Simulation summary

With DFT-r2SCAN, we obtain for oxygen in an interstitial position (O_i) in cubic ruthenium monosilicide (RuSi) (space group Pm-3m, No. 221) (lowest-energy site, O coordinated by 2 Si) a shortest O-Si distance of 1.71 Å and a distance of O from the nearest ideal Si site of 1.46 Å. Calculations on the asymmetric (2 -3 5)/(-1 0 -1) boundary between MnP-type NiSi grains misoriented by 104° with oxygen in interstitial boundary sites (site ranked 141 of 156 by stability with a machine-learned interatomic potential (1 = most stable), 0.79 solute atoms/nm²) with DFT-r2SCAN (remark: may depend on the cell's size) yield a shortest O-Si distance of 1.72 Å, a Bader charge of the O solute of -1.58 e and a Voronoi volume of the O solute of 10.5 Å³. With DFT-r2SCAN, we obtain for O_i migration in orthorhombic titanium monosilicide (TiSi) (space group Pnma, No. 62) (highest saddle point on the [010] migration path, O adjacent to 1 Si and 2 Ti) a shortest O-Si distance of 1.63 Å, a shortest O-Ti distance of 1.91 Å, a distance of O from the nearest ideal Si site of 1.24 Å and a length of O's hop of 1.45 Å. Calculations on O_i migration in orthorhombic rhodium silicide (RhSi) (space group Pnma, No. 62) (highest-energy TS for 3D migration, O coordination: 2 Si + 2 Rh) with DFT-r2SCAN yield a shortest O-Si distance of 1.80 Å, a shortest O-Rh distance of 2.04 Å, a distance of O from the nearest ideal Rh site of 1.56 Å and a length of O's hop of 1.67 Å.